UBi2O6 (11-20) [No. 164] (7.7 Å thin film) was studied in DFT-r2SCAN, where its surface energy equals 0.52 J/m2.
Within DFT-HSE06, the (100) surface of Pd6CuAs [I4/mmm] (8.1 Å film) (remark: doubtful: it includes the strain energy of another functional's geometry) is found to have a surface energy of 1.23 J/m2.
Hg4SSeTe2 [No. 115] was studied in DFT-PBEsol, where its volume equals 30.8 Å³/atom.
Se_O (site 4 of 4) in Ba3Sr4O7 [No. 71] (sublattice concentration 1/14) was studied in AM05 (remark: doubtful: it includes the strain energy of another functional's geometry), where its substitution energy equals 2.57 eV.
Sb_Si in AuAg2SiSe4 [No. 121] (sublattice concentration 1/4) was studied in PET-OMat-S (machine-learned potential), where its substitution energy equals 0.87 eV.
CaPtIn5 [No. 123] was studied in HSEsol, where its density of states within about 0.4 eV of the Fermi level equals 0.285 states/eV per atom.
Sb_Hf in ordered Hf0.5Zr0.5O2 [No. 109] (sublattice concentration 1/4) was studied in DFT-r2SCAN, where its calculated widest gap near the Fermi level equals 2.341 eV and its calculated gap between filled and empty levels equals 0.383 eV.
Zr_Sc in YScRhNi [No. 216] (sublattice concentration 1/8) was studied in DFT-r2SCAN, where its substitution energy equals 0.32 eV.
Within DFT-HSE06, I_i (q = 0) in Tl3In2I5 [No. 12] (30-atom supercell, elemental reference states) (remark: doubtful: it includes the strain energy of another functional's geometry) is found to have a defect formation energy of 0.94 eV.
Ce2Ru2Al [Cmce] was studied in DFT-HSE06, where its density of states within about 0.2 eV of the Fermi level equals 0.622 states/eV per atom.
Within DFT-HSE06, AlB2-type zirconium diboride (10-11) (6.5 Å thin film) is found to have a work function of 4.01 eV. When ZrB2 (P6/mmm) is measured, the work function is 3.67 eV (extrapolated to 0 K; increases linearly with temperature, thermionic emission).
Mg4Ni5Sn6 [Cm] was studied in BEEF-vdW, where its density of states within about 0.4 eV of the Fermi level equals 0.465 states/eV per atom.
Within DFT-HSE06, Ag2In2Sn (1 0 1) [No. 127] (9.1 Å thin film) (remark: doubtful: it includes the strain energy of another functional's geometry) is found to have a surface energy of 0.42 J/m2.
P_S in Cs2PdS2 [No. 71] (sublattice concentration 1/14) was studied in DFT-PBEsol, where its net spin moment of the cell equals 1 μB and its largest spin moment on one atom equals 0.279 μB.
A slab model of the (110) surface of Ir4Zn5 (approximately 11 Å thick, {100} in cubic notation) was studied in DFT-PBEsol, where its work function equals 5.19 eV.
Within vdW-DF3-opt1, the (111) surface of L12 TaRh3 [Pm-3m] (4.4 Å film) (remark: doubtful: it includes the strain energy of another functional's geometry) is found to have a surface energy of 2.66 J/m2.